First-principles data

When ε-Ti$_{2}$N is calculated with GGA-PBEsol, the DOS within ~0.2 eV of E$_{F}$ is 0.475 states/eV per atom, the Hill-averaged shear modulus G$_{H}$ is 127.0 GPa, the Young's modulus (Voigt–Reuss–Hill average) is 319.4 GPa, the second-order elastic constant C$_{11}$ is 323.1 GPa, the second-order elastic constant C$_{12}$ is 207.1 GPa and the second-order elastic constant C$_{13}$ is 114.7 GPa.
When HfSTe (P3m1) (+1% uniaxial strain along [11-20]) is calculated with r²SCAN, the DOS within ~0.2 eV of E$_{F}$ is 0.135 states/eV per atom.
When Pt3Cd3Al2 (Pmm2) is calculated with GGA-PBE, the DOS within ~0.2 eV of E$_{F}$ is 0.311 states/eV per atom.
When ordered Ba$_{0.5}$Sr$_{0.5}$NbO$_{3}$ (Fm$\bar{3}$m, cubic) (+1% biaxial strain in the (001) plane) is calculated with DFT-LDA, the DOS within ~0.2 eV of E$_{F}$ is 0.243 states/eV per atom, the strain energy is 3.489 meV/atom and the ⟨σ$_{∥}$⟩ (tension positive) is 4.161 GPa.
We ran GGA-PBE on ordered NiGe$_{0.5}$Si$_{0.5}$ (Pmn2$_{1}$, orthorhombic) (+1% biaxial strain in the (010) plane) and found that its DOS within ~0.2 eV of E$_{F}$ is 0.274 states/eV per atom.
We ran GGA-PBE on Ta$_{2}$CSi (R$\bar{3}$m, rhombohedral) and found that its DOS within ~0.2 eV of E$_{F}$ is 0.635 states/eV per atom and its avg. Fermi velocity v$_{F}$ is 5.316 10⁵ m/s.
We ran LAK on VNbC2 (P-6m2) (on the lattice of TaNbC2) and found that its DOS within ~0.2 eV of E$_{F}$ is 0.311 states/eV per atom.
We ran optB88-vdW on ScZrRu3Ni3 (P-4m2) and found that its DOS within ~0.2 eV of E$_{F}$ is 0.995 states/eV per atom.
We ran GGA-PBEsol on NiRu (R$\bar{3}$m, rhombohedral) and found that its DOS within ~0.2 eV of E$_{F}$ is 1.458 states/eV per atom and its avg. Fermi velocity v$_{F}$ is 3.159 10⁵ m/s.
When rock-salt ScN (-2.4% uniaxial strain along [110], other dimensions held) is calculated with DFT-LDA, the DOS within ~0.2 eV of E$_{F}$ is 0.038 states/eV per atom, the strain energy is 9.454 meV/atom and the applied uniaxial stress (σ > 0 for tension) is -11.84 GPa.
We ran GGA-PBE on Fe$_{2}$Co$_{2}$Ni (C2/m, monoclinic) (at 2.5 GPa) and found that its DOS within ~0.2 eV of E$_{F}$ is 0.938 states/eV per atom, its spin polarization near E$_{F}$ is -63.05 % and its largest atomic spin magnetic moment is 2.578 μ_B.
We ran GGA-PBEsol on MoSnS$_{4}$ (Cmmm, orthorhombic) (at 1 GPa) and found that its DOS within ~0.2 eV of E$_{F}$ is 0.506 states/eV per atom.
When hexagonal NiSe (P63/mmc) is calculated with r²SCAN, the DOS within ~0.2 eV of E$_{F}$ is 0.622 states/eV per atom and the avg. Fermi velocity v$_{F}$ is 4.149 10⁵ m/s.
We ran GGA-PBE on Mo$_{2}$RuCoSi$_{2}$ (Pmmm, orthorhombic) (-2.4% biaxial strain in the (001) plane) and found that its DOS within ~0.2 eV of E$_{F}$ is 0.715 states/eV per atom, its strain energy is 16.08 meV/atom and its ⟨σ$_{∥}$⟩ (tension positive) is -6.960 GPa.
When BaTi$_{2}$HfO$_{6}$ (P4/mmm, tetragonal) (at 4 GPa) is calculated with revTPSS, the DOS within ~0.2 eV of E$_{F}$ is 0.453 states/eV per atom.
We ran PBE+D3(BJ) on TiPtSe4 (P2/m) (at 4 GPa) (remark: doubtful) and found that its DOS within ~0.2 eV of E$_{F}$ is 0.285 states/eV per atom.
When Zr2Ti2CN3 (R3m) is calculated with GGA-PBEsol, the DOS within ~0.2 eV of E$_{F}$ is 0.341 states/eV per atom.
We ran GGA-PBE on ZnCuO$_{2}$ (P4/mmm, tetragonal) and found that its DOS within ~0.2 eV of E$_{F}$ is 0.192 states/eV per atom, its avg. Fermi velocity v$_{F}$ is 6.158 10⁵ m/s, its second-order elastic constant C$_{11}$ is 359.7 GPa, its second-order elastic constant C$_{12}$ is 216.7 GPa, its second-order elastic constant C$_{13}$ is 42.41 GPa and its second-order elastic constant C$_{33}$ is 230.7 GPa.
We ran GGA-PBEsol on CsLuMn$_{2}$O$_{6}$ (P$\bar{6}$m2, hexagonal) (at 6 GPa) and found that its DOS within ~0.2 eV of E$_{F}$ is 0.353 states/eV per atom, its spin polarization near E$_{F}$ is 64.29 % and its largest atomic spin magnetic moment is 2.267 μ_B.
We ran r2SCAN+D3(BJ) on rock-salt InSe and found that its DOS within ~0.2 eV of E$_{F}$ is 0.472 states/eV per atom and its avg. Fermi velocity v$_{F}$ is 8.658 10⁵ m/s.
When SnCuO$_{2}$ (P4mm, tetragonal) is calculated with PBE+D3(BJ), the DOS within ~0.2 eV of E$_{F}$ is 0.432 states/eV per atom and the avg. Fermi velocity v$_{F}$ is 3.308 10⁵ m/s.
We ran r²SCAN on BaMoO$_{2}$S (P4/mmm, tetragonal) and found that its DOS within ~0.2 eV of E$_{F}$ is 0.444 states/eV per atom.
When Cr$_{2}$PI (Pmn2$_{1}$, orthorhombic) (-1% uniaxial strain along [001]) is calculated with DFT-LDA, the DOS within ~0.2 eV of E$_{F}$ is 0.668 states/eV per atom and the largest atomic spin magnetic moment is 3.413 μ_B.
We ran DFT-LDA on InGa$_{2}$As$_{2}$Sb (P3m1, trigonal) (-1% biaxial strain in the (10-10) plane) (remark: doubtful) and found that its DOS within ~0.2 eV of E$_{F}$ is 0.028 states/eV per atom.
We ran GGA-PBEsol on a sheet of ZrSnSe4 (on the lattice of ZrSnS4) and found that its DOS within ~0.2 eV of E$_{F}$ is 0.211 states/eV per atom.
We ran optB88-vdW on WAlN$_{2}$ (P6$_{3}$/mmc, hexagonal) and found that its DOS within ~0.2 eV of E$_{F}$ is 0.311 states/eV per atom.
We ran GGA-PBE on LaAg$_{2}$ (P6/mmm, hexagonal) and found that its DOS within ~0.2 eV of E$_{F}$ is 0.880 states/eV per atom.
We ran GFN1-xTB (tight binding) on a sheet of ordered Zr$_{0.5}$Ti$_{0.5}$Se$_{2}$ (-0.5% biaxial strain in its plane) and found that its DOS within ~0.2 eV of E$_{F}$ is 0.586 states/eV per atom, its strain energy is 0.237 meV/atom and its avg. in-plane σ$_{2D}$ (tension > 0) is -0.212 N/m.
When a sheet of AuGaSeTe is calculated with GGA-PBEsol, the DOS within ~0.2 eV of E$_{F}$ is 0.600 states/eV per atom.
We ran r²SCAN on Ba$_{2}$TiTaO$_{6}$ (P4/mmm, tetragonal) (-3% biaxial strain in the (110) plane) and found that its DOS within ~0.2 eV of E$_{F}$ is 0.214 states/eV per atom.
When Hf$_{2}$TiN$_{3}$ (I4/mmm, tetragonal) is calculated with r²SCAN (remark: doubtful), the DOS within ~0.2 eV of E$_{F}$ is 0.328 states/eV per atom.
When CoFe (Pm$\bar{3}$m, cubic) is calculated with GGA-PBEsol, the DOS within ~0.2 eV of E$_{F}$ is 0.754 states/eV per atom, the avg. Fermi velocity v$_{F}$ is 3.385 10⁵ m/s, the spin polarization near E$_{F}$ is -63.72 % and the largest atomic spin magnetic moment is 2.684 μ_B. As measured, it has an ordered moment of 2.8 μB (for Fe, ordered alloy, approximate, neutron diffraction and magnetization).